[DFT (PBEsol)] (11-20)-oriented CoCuAl3 surface in P3m1, #156, thickness t = 4.0 Å: mean nearest-neighbor separation = 2.393 Å, vertical distance between the film's topmost and bottommost nuclei = 2.285 Å, minimum atomic pair distance r_min = 2.348 Å
[r2SCAN meta-GGA] ZrTi2N3 in Immm, (001) surface, 13.8 Å film: mean nearest-neighbor separation = 2.110 Å, vertical distance between the film's topmost and bottommost nuclei = 12.30 Å, minimum atomic pair distance r_min = 2.020 Å
[DFT (PBE)] (100)-oriented Au3In surface in Pmmn, #59, thickness t = 4.8 Å: mean nearest-neighbor separation = 2.963 Å, vertical distance between the film's topmost and bottommost nuclei = 2.563 Å, minimum atomic pair distance r_min = 2.924 Å
[DFT (PBE)] (001)-oriented NaLuO2 surface in I41/amd, #141, thickness t = 10.1 Å: mean nearest-neighbor separation = 2.192 Å, vertical distance between the film's topmost and bottommost nuclei = 8.106 Å, minimum atomic pair distance r_min = 2.081 Å
[DFT (PBEsol)] (110)-oriented rutile germanium dioxide surface, thickness t = 9.4 Å: mean nearest-neighbor separation = 1.851 Å, vertical distance between the film's topmost and bottommost nuclei = 8.720 Å, minimum atomic pair distance r_min = 1.804 Å
[r2SCAN meta-GGA] TaSiC2 in R3m, (11-20) surface, 9.6 Å film: mean nearest-neighbor separation = 1.905 Å, vertical distance between the film's topmost and bottommost nuclei = 8.173 Å, minimum atomic pair distance r_min = 1.797 Å
[DFT-LDA] (10-10)-oriented Ti2HfCN2 surface in P-3m1, #164, thickness t = 8.0 Å: mean nearest-neighbor separation = 2.012 Å, vertical distance between the film's topmost and bottommost nuclei = 6.707 Å, minimum atomic pair distance r_min = 1.926 Å
[r2SCAN meta-GGA] (010)-oriented Cd5HgS6 surface in Cm, #8, thickness t = 12.6 Å: mean nearest-neighbor separation = 2.502 Å, vertical distance between the film's topmost and bottommost nuclei = 10.87 Å, minimum atomic pair distance r_min = 2.467 Å